## Pca2_1 ZrO2:(Y,Gd) with 3.12% Y and 3.12% Gd on the cation sublattice and 1.56% charge-compensating V_O on the O sublattice, fully relaxed, single Zr30YGdO63 SQS
r2SCAN+rVV10 results
O effective coordination number: 3.4
average length of bonds to O: 2.148 angstrom

## Pr:Hf0.5Zr0.5O2 in the antipolar Pbca phase, 6.25 cation% Pr, with compensating V_O on 1.56% of O sites, fully relaxed, single Hf15Zr15Pr2O63 SQS
r2SCAN+rVV10 results
O effective coordination number: 3.4
average length of bonds to O: 2.144 angstrom

## tetragonal (P42/nmc) Hf0.5Zr0.5O2 with Sr on 3.12% of the cation sites, compensating vacancies on 1.56% of the O sites and uncompensated vacancies on 1.56% of the O sites, stress-free, one quasi-random Zr16Hf15SrO62 cell
r2SCAN+rVV10 results
remark: the tetragonal cell is distorted, and is tetragonal only on average
O effective coordination number: 3.4
average length of bonds to O: 2.146 angstrom

## antipolar orthorhombic (Pbca) HfO2 co-doped with 3.12 cat.% Ba and 6.25 cat.% Ta, fully relaxed, single Hf29Ta2BaO64 SQS
r2SCAN+rVV10 results
O effective coordination number: 3.3
average length of bonds to O: 2.127 angstrom